At the BLYP level, GeMo<sub>4</sub>Si<sub>2</sub>V(101) surface in I4/mcm (slab thickness = 4.3 Å) shows a WF of 3.8 eV.
According to hybrid DFT (HSE06), a thin film exposing the (001) face of AgMg<sub>6</sub>Pt<sub>5</sub> (~14 Å slab cut parallel to {101} of the tetragonal parent structure, with Zn occupying the outermost Mg sites) has a WF of 4.7 eV.